Calculated properties

When Ni7Si [P4332, #212] is calculated with r2SCAN, the heat of formation is -0.2 eV/atom.